Computed values

formula; space group; theory; result
tetragonal YRhPtSi2; I-4m2; r2SCAN meta-GGA; "lattice constant a 4.040 Å; lattice constant c 10.09 Å"
monoclinic LiMgFeO3; C2; r2SCAN meta-GGA; "lattice constant a 5.038 Å; lattice constant b 8.945 Å; lattice constant c 2.961 Å"